Simulation summary

formula, space group, system, method, remark, result
quartz (silicon dioxide), "P3221, #154", "Zr substitutional on Si complexed with interstitial O (Zr_Si–O_i), charge +2, spin 1, about C1 symmetry, nucleus: O with 2 Si at 1.57 to 1.65 Å, 3.31 Å from the atom with the most spin", r²SCAN on HSE06 geometries, in a test radical the isotropic part was over 25% off the all-electron value, isotropic ¹⁷O HFCC -4.03 MHz; anisotropic ¹⁷O hyperfine coupling constant b (A∥ = a + 2b) -1.62 MHz
monoclinic hafnium dioxide, "P21/c, #14", "Ni substitutional on Hf (NiHf), charge +1, spin 1/2, about C1 symmetry, nucleus: O with 1 Ni at 1.87 Å and 3 Hf at 2.18 to 2.31 Å, 3.82 Å from the atom with the most spin", DD-PBE0 on HSE06 geometries, "a lower, rearranged state exists; the ground state is unsure", isotropic ¹⁷O HFCC 5.22 MHz; anisotropic ¹⁷O hyperfine coupling constant b (A∥ = a + 2b) 2.39 MHz; nuclear quadrupole coupling constant of ¹⁷O -7.71 MHz; Voronoi spin population of the atom -0.014 electrons